Computed values

TiSi (space group Pnma), interstitial N next to a vacancy of Ti by RPBE (remark: not checked against measurements) → formation energy relative to that of N's most stable site (extreme Ti-rich limit, where a native defect costs no energy) 5.02 eV, formation energy relative to that of N's most stable site (extreme Si-rich limit, where a native defect costs no energy) 0.00 eV, formation energy relative to that of N's most stable site (chemical potentials midway between their two extremes) 1.82 eV
cubic Al2Lu (space group Fd-3m), V_Lu–N_i by RPBE (remark: not checked against measurements) → formation energy relative to that of N's most stable site (extreme Al-rich limit, where a native defect costs no energy) 0.77 eV, formation energy relative to that of N's most stable site (extreme Lu-rich limit, where a native defect costs no energy) 2.75 eV, formation energy relative to that of N's most stable site (chemical potentials midway between their two extremes) 1.76 eV
cubic AuAl2 (space group Fm-3m), V_Al–N_i by r2SCAN meta-GGA (remark: not checked against measurements; a lower pair with a displaced host atom isn't counted; only metastable, as the same atoms are lower as a pair) → formation energy relative to that of N's most stable site (extreme Au-rich limit, where a native defect costs no energy) 0.49 eV, formation energy relative to that of N's most stable site (extreme Al-rich limit, where a native defect costs no energy) 2.53 eV, formation energy relative to that of N's most stable site (chemical potentials midway between their two extremes) 1.15 eV
cubic NiAl (space group Pm-3m), N at a vacancy of Ni near Ni on Al's site by r2SCAN meta-GGA (remark: not checked against measurements) → formation energy relative to that of N's most stable site (extreme Ni-rich limit, where a native defect costs no energy) 0.00 eV, formation energy relative to that of N's most stable site (extreme Al-rich limit, where a native defect costs no energy) 2.01 eV, formation energy relative to that of N's most stable site (chemical potentials midway between their two extremes) 0.99 eV